DFT results

At the PBEsol ΔSCF on r2SCAN geometries level, Ti on Hf's site next to Y on Zr's site in HfZrO4 (Pc) (polar orthorhombic phase, Hf and Zr in alternate (001) planes, charge -1, atom: Y with 8 O at 2.18 to 3.04 Å, part of the defect) (remark: such values missed their lab check, which had only other elements) shows a core-level Y 3d binding-energy shift (relative to Y on Hf's site at charge -1) of 0.13 eV.
At the r2SCAN ΔSCF level, the F$_\text{O}$–Y$_\text{Al}$ complex in α-aluminum(III) oxide (R-3c) (charge -1, atom: Y with 6 O at 2.11 to 3.01 Å and 1 F at 2.14 Å, part of the defect) (remark: such values missed their lab check, which had only other elements) shows a core-level Y 3d binding-energy shift (relative to Y on Al's site at charge 0) of -1.25 eV, an initial-state part of the Y 3d shift (relative to Y on Al's site at charge 0) of -0.69 eV and a final-state (screening) part of the Y 3d shift (relative to Y on Al's site at charge 0) of -0.56 eV.
According to r2SCAN ΔSCF, the point defect Ca$_\text{Y}$ in cubic yttrium sesquioxide (Ia-3) (charge -1, on the Y site with 6 O at 2.28 Å, atom: Y with 6 O at 2.22 to 2.36 Å, 3.5 Å from the defect) (remark: such values missed their lab check, which had only other elements) has a core-level Y 3d binding-energy shift (relative to the same site in the perfect crystal) of -0.36 eV, a core-level Y 3d binding-energy shift (relative to the mean over Y's sites in the perfect crystal) of -0.39 eV, an initial-state part of the Y 3d shift (relative to the same site in the perfect crystal) of -0.36 eV and a final-state (screening) part of the Y 3d shift (relative to the same site in the perfect crystal) of 0.00 eV.